We ran rev-vdW-DF2 on the reaction HfH(NH)F* → Hf(NH)F* + H* on Hf/N-terminated HfN(100) and found that its r(Hf···H) of the scissile bond in the transition structure is 3.36 Å, its abs(ν_imag) at the TS, rigid slab is 348 cm-1, its Bader charge on the adsorbate in the transition state (net) is -1.08 e and its change in forward activation energy on including zero-point energy is -0.07 eV.